{"formula": "orthorhombic InGa4P3As2", "sg": "Imm2, no. 44", "xc": "DFT-r2SCAN", "formation energy [eV atom⁻¹]": -0.5}
{"formula": "GaZn2SbSO5", "sg": "P1", "xc": "DFT-PBEsol", "formation energy [eV atom⁻¹]": -1.3}
{"formula": "PdV", "sg": "Pm-3m", "xc": "DFT (LDA)", "formation energy [eV atom⁻¹]": 0.1}
{"formula": "tetragonal Ca2CrMoO8", "sg": "I-4m2, no. 119", "xc": "r²SCAN+rVV10", "remark": "doubtful: it includes the strain energy of another functional's geometry", "formation energy [eV atom⁻¹]": -2.6}
{"formula": "triclinic Cr8AlIn", "sg": "P-1, no. 2", "xc": "DFT-HSE06", "remark": "not the ground state; doubtful", "formation energy [eV atom⁻¹]": 0.9}
{"formula": "orthorhombic Cd7S4Te3", "sg": "Imm2, no. 44", "xc": "DFT-HSE06", "formation energy [eV atom⁻¹]": -0.7}
{"formula": "monoclinic La4PSbBi2", "sg": "P2/m, no. 10", "xc": "r²SCAN+D3(BJ)", "formation energy [eV atom⁻¹]": -1.5}
{"formula": "cubic Mg6Al2N", "sg": "Fm-3m, no. 225", "xc": "MS0", "formation energy [eV atom⁻¹]": -0.2}
{"formula": "trigonal CuAu2PdIn", "sg": "P3m1, no. 156", "xc": "BEEF-vdW", "remark": "doubtful: this method may have relaxed the cell to another structure than the given one", "formation energy [eV atom⁻¹]": -0.1}
{"formula": "hexagonal W2Ru3Pt3", "sg": "P-6m2, no. 187", "xc": "PET-OMat-S (machine-learned potential)", "formation energy [eV atom⁻¹]": -0.2}
{"formula": "monoclinic SnHf2S2Se4", "sg": "C2, no. 5", "xc": "DFT-HSE06", "remark": "doubtful: it includes the strain energy of another functional's geometry", "formation energy [eV atom⁻¹]": -1.1}
{"formula": "trigonal Mg3AgCu2", "sg": "P-3m1, no. 164", "xc": "AM05", "formation energy [eV atom⁻¹]": -0.1}